Computed values

warwickite MgGaO(BO₃) by HSE06 hybrid DFT => volume 9 Å³/atom
Ag₂ZnIn₂S₅ (#8) by DD-RSH-CAM with spin-orbit coupling => theoretical band gap 1.7 eV
tin(IV) sulfide (#227) by r2SCAN meta-GGA => shear modulus 30 GPa, Young's modulus 73 GPa
Ag(TeO₃)Cl (#2) by r2SCAN+rVV10 => formation energy -0.7 eV/atom
Cu₂ZnSnSe₂S₂ (#42), (001) slab by r2SCAN meta-GGA (remark: may be polar) => surface energy 0.9 J/m2
Mg₄VO₅ (#166) by HSE06 hybrid DFT => theoretical band gap 3.2 eV
Rb₂NaPoO₃(OH)₃ (#146), ISPIN = 1 by r2SCAN meta-GGA => density 4.56 g/cm³, cohesive energy 3.44 eV/atom
La₃AuN (#62) by r2SCAN meta-GGA => shear modulus 27 GPa, Young's modulus 73 GPa
cubic perovskite potassium trifluorozincate, start: r²SCAN by G0W0 from r2SCAN => least direct gap by G0W0 from r2SCAN 10.02 eV, excess of the least direct gap over the band gap by G0W0 from r2SCAN 1.76 eV
ordered Mg₀.₀₆₂₅Zn₁.₉₃₇₅OS (#5) by r2SCANh => formation energy -1.3 eV/atom
Hf₂B₃ (#63) by DFT-LDA => net magnetic moment 0.0 μB/atom
U₂NiC₃ (#62), (001) slab by r2SCAN meta-GGA (remark: on (001), next to U) => transition-state energy for splitting H2 in r2SCAN -0.13 eV
TiPd₃In (#123) by r2SCAN meta-GGA => formation energy -0.6 eV/atom
MgGeBr₄ (#166) by r2SCAN+rVV10 => bulk modulus 20 GPa
sinoite (disilicon dinitride oxide) by r2SCAN+rVV10 => shear modulus 101 GPa, Young's modulus 239 GPa; vs observed: shear modulus 92 GPa (ceramic, hot-pressed), Young's modulus 230 GPa (ceramic, extrapolated to zero porosity, MgO additive, ultrasonic phase comparison)
Hf4Co2In5 (Pbam), (100) surface by the study of adsorption in HSE06 (starting from r2SCAN's structures) => adsorption energy of O by HSE06 -2.47 eV